DFT results

## Ca2HgPb (Fm-3m)
MACE-MPA-0 (machine-learned potential) results
lowest ω_opt(Γ) (< 0 if imaginary): 54.29 1/cm

## FeGePdRh (#216)
HSE06 results
remark: doubtful: the run may have ended in a false, metastable or unconverged electronic or spin state
magnetization M: 1.0 μB/atom

## Ni2W (#63)
LDA results
average volume per atom: 12 Å³/atom

## Al3AsGaN3 (#6)
r2SCAN+D4 results
average volume per atom: 13 Å³/atom

## BaLaCuO4 (I4mm)
AM05 results
density of states N(E) averaged over approximately E_F ± 0.2 eV: 0.274 states/eV per atom

## ordered Mg0.5Zn0.5Se (#160), -3.6% equibiaxial strain in (0001)
PBEsol on HSE06 bands+SOC results
remark: doubtful
mean mobility of electrons over crystal directions at 300 K: 517.6 cm²/(V s)
mean mobility of electrons parallel to the strained plane at T = 300 K: 510.9 cm²/(V s)
μ_e at 300 K (⊥ strained plane): 531.0 cm²/(V s)
directionally averaged hole mobility at 300 K: 63.51 cm²/(V s)
⟨μ_h⟩ in the strained plane (300 K): 86.66 cm²/(V s)
hole mobility μ_⊥ at 300 K (perpendicular to the strain plane): 17.21 cm²/(V s)

## Y3PdCd2 (P4/mmm)
TPSS results
density of states N(E) averaged over approximately E_F ± 0.2 eV: 0.810 states/eV per atom

## CGeV2 (#194)
PET-OMat-S (machine-learned potential) results
average volume per atom: 12 Å³/atom

## LiRhSiZr (#216)
WC results
average electron effective mass: 0.46 m_0

## CdS2SeZn2 (#21), +1% equibiaxial strain in (001)
HISS results
remark: without LO-TO splitting
highest phonon wavenumber at q = 0 (without LO–TO splitting): 325 1/cm

## Ge2SSe2Te (P3m1), on the lattice of Zr2SSe2Te
LDA (VWN) results
density of states N(E) averaged over approximately E_F ± 0.2 eV: 0.402 states/eV per atom

## C3GeSnV3 (#38)
HSE06 results
remark: without LO-TO splitting
highest phonon wavenumber at q = 0 (without LO–TO splitting): 705 1/cm

## ZrTe2 (Fd-3m)
MACE-MPA-0 (machine-learned potential) results
average volume per atom: 33 Å³/atom

## GeMgSe2 (#166)
PBEsol results
lowest ω_opt(Γ) (< 0 if imaginary): 69.46 1/cm
average lattice thermal conductivity at 300 K: 2.296 W/m·K
in-plane (⊥ c) lattice thermal conductivity at 300 K: 2.282 W/m·K
κ_L along the c axis at 300 K: 2.326 W/m·K
orientation-averaged phonon thermal conductivity at 300 K for isotopically pure material: 2.329 W/m·K

## B2GeP2Si3 (#5)
MS-PBEl results
theoretical band gap E_g: 0.7 eV

## SiTe4Zn2 (#121)
PBEsol results
orientationally averaged electronic relative permittivity ε_r,∞: 9.743
polarization-averaged long-wavelength refractive index: 3.121

## NbO6ScSr2 (#12)
r2SCAN results
average volume per atom: 13 Å³/atom

## F4KY (#123)
PET-MAD-S 1.6 (machine-learned potential) results
G_VRH: 37.12 GPa
Hill-averaged Young's modulus: 94.78 GPa
single-crystal elastic constant C11: 143.2 GPa
single-crystal elastic constant C12: 58.53 GPa
single-crystal elastic constant C13: 32.99 GPa
single-crystal elastic constant C33: 112.0 GPa

## AgLaSrY (#99)
WC results
density of states N(E) averaged over approximately E_F ± 0.2 eV: 1.130 states/eV per atom
Fermi-surface average of v_F: 2.774 10⁵ m/s

## ordered In0.8Al0.2Sb (#119)
r2SCAN results
ρ: 5.346 g/cm3
⟨d_NN⟩: 2.794 Å
a-axis length: 4.591 Å
lattice parameter c: 32.27 Å
average Sb-site bond length (4 nearest neighbors): 2.807 Å

## CaHf2O7Zr (#5), (001)-plane biaxial strain: +2%, cell clamped out of plane
HSE06 results
⟨d_NN⟩: 2.018 Å
minimum first-shell distance around O: 1.962 Å
longest O bond length in the first coordination shell: 2.395 Å

## anti-ReO3 Cu3N, +0.8% equibiaxial strain in (110)
HSE06 results
theoretical band gap E_g: 0.9 eV
lab value: unstrained Cu3N (anti-ReO3, Pm-3m): optical gap = 1.92 eV (UV-vis absorption)

## Sc3InN4 (Pm-3m), at 5 GPa
HSE12s results
theoretical band gap E_g: 1.5 eV

## As2Cd2Ge2P2PbSn (#1)
HSE06 results
average volume per atom: 24 Å³/atom

## MgCdPt2O6 (R3)
vdW-DF3-opt1 results
hole effective mass (harmonic mean over directions): 2.006 m_0

## RbCdTlCl6 (P312)
HSE06 results
theoretical band gap E_g: 3.7 eV

## SrAu2AgAl2 (P-3m1)
SevenNet-l3i5 (machine-learned potential) results
lowest ω_opt(Γ) (< 0 if imaginary): 50.18 1/cm

## ordered SrI0.5Br1.5 (#115)
PBEsol results
lowest ω_opt(Γ) (< 0 if imaginary): 26.34 1/cm

## CdF6MgRb2 (#225)
vdW-DF-C09 results
remark: without LO-TO splitting
highest phonon wavenumber at q = 0 (without LO–TO splitting): 498 1/cm

## Ti2CSi (P63/mmc)
HSE06 results
ΔH_f: -0.9 eV atom⁻¹

## CsPbCO3F (P-6m2)
HSEsol results
theoretical direct band gap: 4.935 eV

## Y3Rh2Ag (P4/mmm)
PET-OMAD-S (machine-learned potential) results
average volume per atom: 21 Å³/atom